First-principles data

## NbWTe2S2, sheet
DFT-PBEsol results
E_mix (reference: NbWS4 and NbWTe4 sheets of the same type): -13.22 meV/atom